Formula; Symmetry; System; Theory; Remark; Result
Hf-doped wurtzite AlN with Hf on 6.25% of cation sites and charge-compensating vacancies on 2.08% of cation sites; -; (0001) film, equibiaxial strain +1%, one SQS realization (Al₄₄Hf₃N₄₈), lowest unconstrained path found for polarization switching in 48 f.u.; HSE06 on r2SCAN+rVV10 geometries; -; computed band gap (at the transition state) 3.82 eV
(101) surface of α-cristobalite SiO₂ with 4.9 Q³ silanols/nm²; -; "band of the antisymmetric C-H stretch of CH3 bonded to C (mixed with the C-H stretch of CH2 bonded to C and N; 13 modes per cell) at the reacting site after the step O-H* + Hf(NEt2)4 → O-Hf(NEt2)3* + HNEt2, 1.6 nm² per periodic cell"; PBEsol; the product may have lower forms; mean length of the stretching bonds 1.103 Å
gas-phase protolysis Mo(N(CH3)2)4 + CH3CH(CH3)OH → Mo(CH3CH(CH3)O)(N(CH3)2)3 + HN(CH3)2; -; -; PW6B95-D3(BJ)//ωB97X-D3(BJ); the same calculation in ωB97M-V missed its lab check on transition metals' reaction enthalpies; reaction enthalpy at 298 K -25.4 kJ/mol
amorphous ternary oxide containing indium and gallium in a mole ratio of 1 to 5; -; "O atom (bonded to 1 In and 2 Ga; 2.85 Å from the defect) at an O vacancy (charge 0; the missing O was bonded to 1 In and 2 Ga; nearest metals Ga at 1.5 Å, In at 1.8 Å, Ga at 2.3 Å, Ga at 3.2 Å and Ga at 3.4 Å)"; r²SCAN; "such values missed their lab check; a learned potential made the glass"; "quadrupole coupling C_Q of ¹⁷O 6.01 MHz; field-gradient asymmetry η 0.25"
otherwise clean Si(001)-2×1, with its top layer of Ge; -; band of the rock of SiH2 bonded to two Ge (one mode per cell) at the reacting site before the step SiH2* → SiH* + H* (bridging neighbouring atoms of two dimers in one row (Ge and Ge)), 2.4 nm² per periodic cell; rev-vdW-DF2; -; harmonic wavenumber 372 cm-1
cubic boron arsenide; F-43m; C–H defect pair (C_As–Hᵢ), charge 0, atom: As with 4 B at 2.04 to 2.08 Å, 2.7 Å from the defect; HSE06 ΔSCF on r2SCAN geometries; "such values missed their lab check; one k-point can split like atoms by about 0.3 eV"; core-level As 3d binding-energy shift (relative to the perfect crystal) 0.16 eV
bare (110)-oriented tungsten surface; -; ordered monolayer of the thiol C18H38S (R-SH → RS* + ½ H2, R = octadecyl); r2SCAN+rVV10 on rev-vdW-DF2 geometries; this kind of calculation missed its lab check; packing density with the lowest energy per molecule (out of 3.54, 4.04 and 4.72) 3.54 molecules/nm²
otherwise unpassivated GaSb(110) surface; -; reaction Cl* + H* → HCl(g) (recombinative desorption) at two bonded surface atoms (Ga-Cl and Sb-H), in-plane supercell area 1.58 nm²; RPBE//r2SCAN+rVV10; not checked against measurements; "reaction energy (to the separated products) 0.59 eV; reaction energy (to the adsorbed products, before desorption) 0.69 eV; desorption energy of the gaseous product -0.09 eV"
CuAu-I Ga₀.₅Al₀.₅As; -; Sr at the Al position (SrAl), alloy with an ordered atomic arrangement; r²SCAN; -; "distance from the Sr atom to its nearest neighbour, As (charge 0) 2.84 Å; displacement of the Sr atom from the lattice site (charge 0) 0.53 Å; distance from the Sr atom to its nearest neighbour, As (charge -1) 2.87 Å; displacement of the Sr atom from the lattice site (charge -1) 0.61 Å"
O-site Cl dopant in amorphous InGaZnO (In/Ga/Zn = 2/1/1); -; O site originally coordinated by three In at 2.02, 2.06 and 2.12 Å, Fermi level at the CBM, relative to ½Cl₂ and ½O₂; HSE06 (relaxed in HSE06); "a learned potential made the glass; not checked against measurements; one site in one model"; formation energy (charge +1) 1.76 eV
h-boron nitride; P6₃/mmc; Mg–H defect pair (Mg_B–Hᵢ), at the measured lattice, charge +1, spin 1/2, about C1 symmetry, nucleus: B with 3 N at 1.44 Å, 1.44 Å from the atom with the most spin; HSE06; in a test radical the isotropic part was over 25% off the all-electron value; "principal ¹¹B hyperfine value (smallest in size) -11.4 MHz; principal ¹¹B hyperfine value (middle in size) -19.9 MHz; principal ¹¹B hyperfine value (largest in size) -22.8 MHz; core-polarization part of the isotropic ¹¹B hyperfine coupling 1.24 MHz"
amorphous HfO₂ film on amorphous InGaZn₄O₇; -; "O atom (bonded to 3 Zn at 1.97 to 2.00 Å and 1 In at 2.27 Å; 4.6 Å from the defect's centre; 3.3 Å into the amorphous InGaZn4O7 from the interface) at an O vacancy with added N (charge +1; 0.2 Å into the amorphous HfO2 from the interface) in a stack"; HSE06 ΔSCF; "atoms' shifts narrowly missed their lab check; one small model of the interface"; core-level O 1s binding-energy shift (relative to the mean line inside the amorphous InGaZn4O7 without the defect) -0.14 eV
amorphous-state ZrF₄; -; reaction Zr* + F* + Si(CH3)3(OCH3)(g) → Zr(OCH3)* + SiF(CH3)3(g) at a top Zr atom (originally bonded to 6 F), 1.39 nm² slab cell; HSE06-D3(BJ)//r2SCAN+rVV10; "not checked against measurements; one site of one small amorphous model"; reaction energy of the ligand's uptake -0.53 eV
tantalum carbide (TaC); Fm-3m; vacancy-assisted Na migration, Ta-site substitutional–vacancy pair, vacancy also on the Ta site; RPBE on r2SCAN geometries; the same calculation in r2SCAN missed its lab check; activation energy of diffusion at a fixed vacancy concentration 5.32 eV
gaseous CdC14H28N2S4 in the saturated vapor over solid Cd2(C7H14NS2)4 (C7H14NS2 has SMILES CC(C)N(C(=S)[S-])C(C)C); -; molecular crystal, space group P21/c, 2 formula units per primitive cell; r2SCAN+rVV10//rev-vdW-DF2; "the same calculation in rev-vdW-DF2 missed its lab check on differences between like compounds; melting and decomposition are ignored"; mole fraction (at the temperature where the vapor pressure is 1 Torr) 1
clean TiN(100) surface; -; "etch step *NH2 + *NH → *N + NH3(g) (NH3 forming from NH2 and a neighbouring NH; once the site has reacted with 3 HF), 1.16 nm² slab cell"; RPBE//r2SCAN+rVV10; "not checked against measurements; a better way to the gas may need less; a higher saddle may lie on the way; its electronic state is in doubt; the initial surface may have a lower form; the reference surface relaxed to a lower form; the saddle covers only a later part of the step"; overall barrier (largest rise from any state to a later one, desorption included) 0.91 eV
4H-silicon carbide; P6₃mc; Cl–P defect pair (ClC–PC), ground-state configuration in each charge state; HSE06; "the pair may not be bound; not checked against measurements"; "change in formation energy at a hydrostatic volume change of -1.5% (charge +1, Fermi level at the valence band top) 547 meV; change in formation energy at a hydrostatic volume change of +1.5% (charge +1, Fermi level at the valence band top) -537 meV; change in formation energy at -2% biaxial strain in the (001) plane (charge +1, Fermi level at the valence band top) 1318 meV; change in formation energy at +2% biaxial strain in the (001) plane (charge +1, Fermi level at the valence band top) -1192 meV; change in formation energy at -1% strain under uniaxial stress along [100] in the most favourable orientation (charge +1, Fermi level at the valence band top) 281 meV; change in formation energy at +1% strain under uniaxial stress along [100] in the most favourable orientation (charge +1, Fermi level at the valence band top) -261 meV"
cassiterite (tin dioxide); -; Sb–Zn defect pair (SbSn–ZnSn), charge +1, spin 1, about C1 symmetry, nucleus: Sn with 6 O at 2.03 to 2.08 Å, 4.68 Å from the atom with the most spin; DD-PBE0 on HSE06 geometries; -; net spin on the atom (in its Voronoi cell) -0.001 electrons
2H-MoTe2; P63/mmc; Gd on Mo's site; r2SCAN+rVV10 with HSE06 band edges; this method missed its lab check; highest stable charge 0.00 e
amorphous ternary oxide containing indium and gallium in a mole ratio of 1 to 1; -; "O atom (bonded to 3 Ga; 1.52 Å from the defect) at an O vacancy (charge +2; the missing O was bonded to 1 In and 2 Ga; nearest metals Ga at 1.7 Å, Ga at 1.8 Å, In at 2.1 Å, Ga at 2.9 Å and Ga at 3.2 Å)"; r²SCAN; "not checked against measurements; a learned potential made the glass; includes a lasting rearrangement of the glass; without the cell's charged background, about 0.2 eV higher per unit of positive charge; with the core hole its sign may differ"; "initial-state O 1s binding-energy shift (relative to its element's mean in the defect-free film) 0.61 eV; initial-state O 1s binding-energy shift (relative to the same atom without the defect) 0.67 eV"
A-type lanthanum oxide; -; Y at the La position (YLa), charge -1, spin 1/2, about Cs symmetry, nucleus: La with 7 O at 2.30 to 2.76 Å, 6.74 Å from the atom with the most spin; DD-PBE0 on HSE06 geometries; the defect's images may have set the spin's place; net spin on the atom (in its Voronoi cell) 0.005 electrons
amorphous InGaZnO_x (In/Ga/Zn molar ratio 3/2/1); -; "O atom (bonded to 1 In and 2 Ga; 2.78 Å from the defect) at an O vacancy holding two H (charge 0; as two H on metals; the missing O was bonded to 1 In, 1 Ga and 1 Zn; nearest metals Ga at 1.8 Å, Zn at 1.9 Å, In at 2.2 Å, Ga at 3.2 Å and Ga at 3.5 Å)"; r²SCAN; "not checked against measurements; a learned potential made the glass; with the core hole its sign may differ"; "initial-state O 1s binding-energy shift (relative to its element's mean in the defect-free film) 0.28 eV; initial-state O 1s binding-energy shift (relative to the same atom without the defect) -0.24 eV"
one Cl atom on a suspended h-BN monolayer with a six-atom vacancy formed by removing one ring; -; in the landing configuration; HSE06-D3(BJ) on r2SCAN+rVV10 geometries; -; "net spin moment 1 μB; computed gap between the filled and empty levels at Γ (in a periodic sheet of 66 atoms) 2.03 eV"
ordered Mg₀.₁₂₅Zn₀.₈₇₅Se; F-43m; Na interstitial defect (Naᵢ), ordered alloy, chemical potentials referenced to the elemental phases; r2SCAN with HSE06 band edges; "a lower state may be missing; not checked against measurements"; "formation energy with Fermi level in mid gap -0.37 eV; most stable charge with Fermi level in mid gap 1 e"
product-complex minimum on the gas-phase potential energy surface for the protolysis Ir(CH₃O)₂F₄ + CH₃OH → Ir(CH₃O)₃F₃ + HF; -; S = 3/2; ωB97X-D3(BJ); -; "Ir-F distance (bond that the reaction breaks) 3.70 Å; Ir-F Mayer bond order (bond that the reaction breaks) 0.03; H-O distance (bond that the reaction breaks) 2.88 Å; H-O Mayer bond order (bond that the reaction breaks) 0.00; Ir-O distance (bond that the reaction forms) 1.87 Å; Ir-O Mayer bond order (bond that the reaction forms) 1.07"
hydroxylated monoclinic ZrO2(-111), with 4.5 bridging OH per nm²; -; "Si atom (bonded to 3 H and N; one of 2 alike) of intact adsorbed trisilylamine, coverage 0.75 per nm²"; r2SCAN ΔSCF on r2SCAN+rVV10 geometries; its lab check passed, but had no case like this; core-level Si 2p3/2 binding energy (from the vacuum level of the adsorbate-free surface, calibrated to one measured line) 105.52 eV
uncharged aqueous species [RuO(C₂O₄)(H₂O)₃]; -; "octahedral, triplet, ligand bound by 2 carboxyl O; ligand, in any protonation state: oxalate"; B3LYP-D4/C-PCM with no outer waters; -; highest harmonic wavenumber 3808 cm-1
SiBr₂(OCH₃)₂ + CH₃OH → SiBr(OCH₃)₃ + HBr protolysis transition state in the gas phase; -; singlet pathway; ωB97X-D3(BJ); -; "magnitude of the imaginary frequency 106 cm-1; total Hirshfeld charge on the first reactant's atoms -0.28 e"
amorphous ternary oxide containing gallium and zinc in a mole ratio of 1 to 5; -; "O atom (of a hydroxyl; neighbours Zn at 2.02 Å (which has 4 O), Zn at 2.10 Å (4 O), Zn at 2.10 Å (4 O); H at 0.968 Å; 0.97 Å from the defect) at an O vacancy holding two H (charge +2; as one H on metal and a hydroxyl; the missing O was bonded to 1 Ga and 3 Zn; nearest metals Ga at 1.8 Å, Zn at 1.9 Å, Zn at 2.5 Å, Ga at 3.2 Å and Zn at 3.2 Å)"; LAK on r2SCAN geometries; "such values missed their lab check; a learned potential made the glass"; "quadrupole coupling C_Q of ¹⁷O -7.08 MHz; field-gradient asymmetry η 0.37"
transition state of the gas-phase protolysis TaCp(CO)4 + CH3OH → Ta(CH3O)(CO)4 + CpH; -; singlet pathway; ωB97X-D3(BJ); -; "Ta-C distance (breaking bond) 2.58 Å; Ta-C Mayer bond order (breaking bond) 0.88; H-O distance (breaking bond) 1.31 Å; H-O Mayer bond order (breaking bond) 0.31; Ta-O distance (forming bond) 2.07 Å; Ta-O Mayer bond order (forming bond) 0.59"
diamond-cubic germanium; -; Ga–Li defect pair (Ga_Ge–Liᵢ), at the measured lattice, charge 0, C3v symmetry, atom: the defect's Li, with 1 Ga and 9 Ge as neighbours; r²SCAN; -; "on-site force constant (stiffest axis, with all other atoms held) 3.35 eV/Å²; on-site force constant (middle axis, with all other atoms held) 3.09 eV/Å²; on-site force constant (softest axis, with all other atoms held) 3.01 eV/Å²"
vacuum-separated Hf₀.₅Zr₀.₅O₂ (112) slab containing 8 cation planes and constructed from the tetragonal structure (space group P42/nmc); -; Miller indices referred to a 3.6 × 3.6 × 5.2 Å cell, alternating Hf and Zr planes, 1 NH₃ adsorbed per 37 Å² cell on each surface; PBEsol on r2SCAN+rVV10 geometries; "not checked against measurements; it may have no barrier to the lower form; only metastable"; "surface energy (mean of both faces, relative to the crystal and free NH3 at 0 K) 0.93 J/m²; energy relative to the bulk monoclinic (P21/c) phase and free NH3 at 0 K 373.1 meV per cation"